Computed values

[PBEsol on HSE06 geometries] diamond cubic elemental silicon [Fd-3m, No. 227], (Fe_i + Sn_Si) complex, charge +1, spin 3/2, about C2v symmetry: spin population summed over all Fe atoms = 2.14 electrons, spin population summed over all Si atoms = 0.81 electrons, spin population summed over all Sn atoms = 0.05 electrons